W2S3Te (Pm, no. 6) | rVV10 | highest Gamma-point phonon wavenumber of the calculated cell: 391.1 cm-1
CdAuCuGeTe4 (I-4, no. 82) | HSE06 | ΔHf: -0.25 eV/atom